r2SCAN meta-GGA gives Sr6Ir(CN2)2N3 (P21212) a distance to the next valence band of its spin of 0.00 eV.
r2SCAN meta-GGA gives intermetallic CaZnPb (#186) an energy of formation of -0.49 eV per atom.
HSE06 hybrid DFT gives SrGaO2Cl (C2/m) a theoretical band gap of 5.10 eV.
r2SCAN meta-GGA gives Ba2BeO3 (Cmce) an energy of formation of -2.83 eV per atom.
r2SCAN shifted to the HSE06 gap gives the sodium barium silver hydride NaBa2AgH6 (#225) a direct absorption at 589 nm of 3.4 per μm and an efficiency of an ideal solar cell 0.5 μm thick by direct absorption of 22.3 %.
r2SCAN meta-GGA predicts that the barium magnesium oxide BaMgO2 (#63) has a volume of 15.7 Å³ per atom.
r2SCAN+rVV10 gives C6H18Cl4P2Si (#14) a bulk modulus of 12 GPa.
r2SCAN meta-GGA gives intermetallic SrLaRh4 (#216) a reflectance (450 nm) of 48 %, a reflectance (550 nm) of 57 %, a reflectance (633 nm) of 69 % and a reflectance (650 nm) of 69 %.
r2SCAN+rVV10 gives the cesium cadmium plutonium sulfide CsCdPuS3 (#63) an other spins edge below the valence band top of 1.73 eV and an other spins edge above the conduction band bottom of 1.05 eV.
r2SCAN meta-GGA predicts that intermetallic Cu4In3Sn (#25) has a states at the Fermi level per eV per atom of its element (Cu 3d) of 0.078, a states at the Fermi level per eV per atom of its element (In 5s) of 0.11, a states at the Fermi level per eV per atom of its element (In 5p) of 0.31, a states at the Fermi level per eV per atom of its element (Sn 5s) of 0.081 and a states at the Fermi level per eV per atom of its element (Sn 5p) of 0.39.
r2SCAN shifted to the HSE06 gap gives K5H3S5O14 (C2/m) a refractive index at 589 nm (along c) of 1.55, a refractive index at 589 nm (along b) of 1.58 and a refractive index at 589 nm (perpendicular to the bc plane) of 1.61.
r2SCAN meta-GGA gives the lanthanum magnesium nickel antimonide La2MgNi3Sb4 (#115) a reflectance (450 nm) of 43 %, a reflectance (550 nm) of 49 %, a reflectance (633 nm) of 50 % and a reflectance (650 nm) of 50 %.